GGA-PBEsol gives the (110) surface of Ru2AlSi (P4/mmm) (8.3 Å film) a work function of 4.86 eV.
LDA gives Ta4NbTe4 (I4/m) (remark: doubtful: it includes the strain energy of another functional's geometry) an energy of mixing from Nb5Te4 and Ta5Te4 in the I4/m structure of 24.76 meV/atom.
HISS gives the (11-20) surface of SnSi8C (R3m) (7.5 Å film) (remark: doubtful) a theoretical band gap of 0.23 eV.
MACE-MPA-0 (machine-learned potential) gives hafnium substituting for niobium in monoclinic LaNb2Fe9 (C2/m) (1 in 6) a substitution energy of -0.80 eV.
HSE predicts that a neutral arsenic antisite on the indium site (site 1 of 2) in tetragonal In4Ga2P3As3 (P-4m2) (24-atom cell, from the pure elements) (remark: doubtful: it includes the strain energy of another functional's geometry) has a formation energy of 2.24 eV.
PET-OMat-S (machine-learned potential) predicts that rhombohedral Ta5Nb2Ni6 (R-3m) has a bulk modulus of 197 GPa.
r2SCAN+SOC predicts that triclinic Mo4W5Ir3Pt3Al9 (P1) (remark: doubtful: it includes the strain energy of another functional's geometry) has an energy of mixing from Mo3IrPtAl3 and W3IrPtAl3 in the P3 structure of 0.277 meV/atom.
vdW-DF-cx predicts that I substituting for Te (4-fold site) in Rh3Te8 (R-3) (1 in 24) has a density of states within about 0.4 eV of the Fermi level of 0.355 states/eV per atom.
GGA-PBEsol gives monoclinic ordered ZnSiP1.5As0.5 (C2) a theoretical widest gap near the Fermi level of 1.080 eV and a theoretical gap between filled and empty levels of 1.080 eV.
r2SCAN+rVV10 gives trigonal ordered In0.75Al0.25As(11-20) surface (P3m1) (4.2 Å film) an electron affinity of 3.55 eV.
HSE predicts that rhombohedral SnGe6 (R-3m) has a density of states within about 0.4 eV of the Fermi level of 0.026 states/eV per atom.
MACE-MPA-0 (machine-learned potential) gives tetragonal MgY5Sc4 (P4/mmm) an elastic constant C44 of 36.30 GPa, a Poisson's ratio (Hill average) of 0.279, a longitudinal speed of sound in a polycrystal of 4.345 km/s, a transverse speed of sound in a polycrystal of 2.405 km/s and an elastic Debye temperature of 261.2 K.
vdW-DF3-opt2 predicts that monoclinic IrRhAl4(010) surface (C2/m) (7.1 Å film) has a work function of 4.69 eV.
r2SCAN+SOC gives tetragonal Ti5Te4(110) surface (I4/m) (21.4 Å film) a density of states within about 0.2 eV of the Fermi level of 0.732 states/eV per atom.
r2SCAN+SOC gives a neutral missing yttrium atom (14-fold site) in tetragonal Y3ScIn4 (P4/mmm) (32-atom cell, from the pure elements) (remark: doubtful: it includes the strain energy of another functional's geometry) a formation energy of 1.50 eV.
HISS predicts that SrCuO2 (Cmcm) has a density of states within about 0.2 eV of the Fermi level of 0.123 states/eV per atom.
r2SCAN+rVV10 gives the (100) surface of Sr3SiO (Pnma) (10.6 Å film) an ionization energy of 1.96 eV.
r²SCAN predicts that cobalt substituting for zinc (site 2 of 3) in orthorhombic Sr2AuZn4Sn3 (C222) (1 in 12) has a substitution energy of 0.61 eV.
TM gives a 2D slab of monoclinic BiTe2 (C2/m) (3 layers) an electron affinity of 3.91 eV.
OFR2 predicts that lutetium substituting for rhodium in tetragonal Ti2Rh (I4/mmm) (1 in 9) (remark: doubtful: it includes the strain energy of another functional's geometry) has a substitution energy of 3.78 eV.
r2SCAN+rVV10 gives a sheet of Sn2PtS6 (C2/m) (1 layer) an electron effective mass of 0.75 electron masses.
r²SCAN predicts that tetragonal Ca2Zn11CuGe4 (I4/mmm) has a density of states within about 0.4 eV of the Fermi level of 0.209 states/eV per atom and an energy of mixing from CaCu6Ge2 and CaZn6Ge2 in the P4/mmm structure of -18.54 meV/atom.
r²SCAN predicts that palladium substituting for silver in monoclinic Ag4Al (C2/m) (1 in 24) has a substitution energy of -0.83 eV.
GGA-PBEsol gives C14 TiZn2(10-10) surface (4.3 Å film) a density of states within about 0.2 eV of the Fermi level of 0.926 states/eV per atom, a spin polarisation near the Fermi level of -8.09 % and a largest spin moment on one atom of 0.867 μB.